First-principles data

Mo3TlTe3 in P63/m, (0001) facet, slab thickness = 11.5 Å; revPBE; work function φ: 4.29 eV
NiCu2 in Fm-3m, (111) facet, slab thickness = 12.7 Å; WC (remark: doubtful: it includes the strain energy of another functional's geometry); γ_surf: 1.20 J m⁻²
NaCl-type strontium sulphide, (001) facet, slab thickness = 14.9 Å; PBEsol; average distance from each atom to its closest neighbor: 2.960 Å; z_max − z_min of the slab's atomic positions: 11.96 Å; minimum interatomic distance: 2.929 Å
Nb3W in Fm-3m, Ta substituting for W, 1 in 8; PBE; ΔE_sub: 0.15 eV
Sn3Se5S, sheet; MACE-MPA-0 (machine-learned potential); enthalpy of formation: -0.35 eV/atom
ordered Ta0.5Nb0.5Co2 in F-43m, nickel dopant on a cobalt site, 1 out of 16; PBEsol; electronic DOS in a window of about ±0.4 eV centered on the Fermi energy: 1.440 states/eV per atom; near-EF spin polarization: -1.05 %; largest single-site spin moment (m_max): 0.042 μ_B
ordered Hf0.5Zr0.5TaSe4 in P2/m; r2SCAN+D3(BJ); electronic DOS in a window of about ±0.4 eV centered on the Fermi energy: 0.381 states/eV per atom
orthorhombic magnesium silicon nitride in Pna21, (010) facet, slab thickness = 6.5 Å; HSE06@PBE; valence band maximum below the vacuum level: 6.31 eV